Crystal & Symmetry & Case & Functional & Remark & Result \\
\hline
CrCu$_3$La$_2$P$_4$ & P$\bar{4}$m2, no. 115 & - & HSE06 & - & electronic DOS in a window of about ±0.2 eV centered on the Fermi energy 0.149 states/eV per atom; spin polarisation near the Fermi level -4.90 %; largest atomic spin magnetic moment 3.776 μ_B \\
Mn$_5$Pt & P$\bar{6}$2m, no. 189 & on the lattice of Mn5Ni & r2SCAN & - & bulk modulus B 435 GPa \\
CuLuSn$_2$ & P4/nmm, no. 129 & - & PBEsol & - & elastic stiffness constant C$_{44}$ 35.63 GPa; VRH Poisson's ratio 0.282; longitudinal sound velocity v$_l$ (polycrystalline) 3.725 km s⁻¹; v$_t$ (polycrystal) 2.051 km s⁻¹; Debye temperature derived from elastic moduli 247.7 K \\
ordered PbS$_{0.5}$Te$_{0.5}$ & R$\bar{3}$m, no. 166 & R3m order with 50% unlike pairs & HSE06 & - & calculated E$_g$ 0.98 eV \\
MgTe$_4$Y$_2$ & R$\bar{3}$m, no. 166 & on the lattice of MgBi2Te4 & GW (G0W0 from r2SCAN) & - & calculated E$_g$ 2.04 eV \\
Al$_3$GaLa$_2$Pd$_4$ & P$\bar{4}$m2, no. 115 & -1.2% uniaxial strain along [001] & HSE06 & - & calculated E$_g$ 0.00 eV \\
Ca2PbO3 & P-3m1 & - & LDA & doubtful & CBM effective mass 1.07 m₀ \\
Co$_2$RuSi$_2$ & R3m, no. 160 & - & r2SCAN & - & electronic DOS in a window of about ±0.2 eV centered on the Fermi energy 0.414 states/eV per atom; spin polarisation near the Fermi level -22.30 %; largest atomic spin magnetic moment 0.932 μ_B \\